First-principles data

Crystal & Symmetry & Case & Theory & Remark & Formation energy [eV] \\
\hline
SnInAuZr & No. 47 & neutral V(In), 32-atom supercell, referenced to the pure elements & HSE06 & doubtful: it includes the strain energy of another functional's geometry & 0.5 \\
BeNa2GeSe4 & No. 82 & neutral Se(Na) (site 2 of 2), 32-atom supercell, referenced to the pure elements & PET-OMat-S (machine-learned potential) & - & 3.4 \\
Sn2Al3CoLa3 & No. 157 & neutral V(Al), 27-atom supercell, referenced to the pure elements & SevenNet-l3i5 (machine-learned potential) & - & 0.9 \\
Pd3WTi2Ge3 & No. 38 & neutral V(Pd) (site 1 of 2), 36-atom supercell, referenced to the pure elements & OFR2 & doubtful: it includes the strain energy of another functional's geometry & 1.3 \\
Cu2RhBa & No. 160 & neutral Rh(Cu) (site 2 of 2), 32-atom supercell, referenced to the pure elements & r²SCAN & - & -0.1 \\
MnLaNP & No. 129 & neutral V(P), 32-atom supercell, referenced to the pure elements & HSE06 & doubtful: it includes the strain energy of another functional's geometry & 4.5 \\
Ga5Ca3 & No. 11 & neutral H(i), supercell of 32 atoms, under gallium-rich conditions & SevenNet-0 (machine-learned potential) & - & -0.7 \\
W3Nb13 & No. 38 & neutral V(Nb) (site 2 of 7), supercell of 32 atoms, under niobium-rich conditions & PET-OMat-S (machine-learned potential) & - & 3.0 \\
cesium tetrachloroplatinate(II) & No. 123 & neutral V(Cl), 28-atom supercell, referenced to the pure elements & PBEsol & - & 3.0 \\
La3RhIn3Sn2 & P31m & neutral He interstitial, 27-atom cell, from the pure elements & HSE06 & doubtful: it includes the strain energy of another functional's geometry & 1.6 \\
ZnHgSSe & No. 160 & neutral V(Zn), 28-atom supercell, referenced to the pure elements & SevenNet-l3i5 (machine-learned potential) & - & 2.0 \\
AlCu2Pt2 & No. 166 & neutral Cu(Al), 35-atom supercell, referenced to the pure elements & MS-B86bl & doubtful: it includes the strain energy of another functional's geometry & -0.1 \\